Task: estimate the transition-state theory on HSE06-D3(BJ)//r²SCAN+rVV10 result for the reaction Ge2H6(g) → Ge2H5* + H* (dissociative adsorption) at the two atoms of one dimer (bare Si and bare Si) on otherwise H-terminated Si(001)-(2×1) (2.36 nm² simulation cell) (remark: r2SCAN+rVV10 missed its lab check on barriers).
Answer: log10 of the rate constant of crossing the barrier in s⁻¹ (from the adsorbed state, 800 °C) 11.3 and log10 of the rate constant of crossing the barrier in s⁻¹ (from the adsorbed state, 1000 °C) 11.5

Task: estimate the transition-state theory on ωB97M-V//r²SCAN+rVV10 result for the reaction O-GaMe2* → O-Ga(CH2)* + CH4 (hydrogen transfer between ligands; following O-H* + GaMe3 → O-GaMe2* + CH4; the grafted Ga is bonded to one O and one OH of the surface) on α-cristobalite SiO₂(101) with 4.9 single Si-OH groups per nm² (1.63 nm² simulation cell) (remark: not checked against measurements; a lower path may exist).
Answer: log10 of the rate constant of crossing the barrier in s⁻¹ (100 °C) -38.5, log10 of the rate constant of crossing the barrier in s⁻¹ (200 °C) -27.5, log10 of the rate constant of crossing the barrier in s⁻¹ (300 °C) -20.3 and log10 of the rate constant of crossing the barrier in s⁻¹ (400 °C) -15.3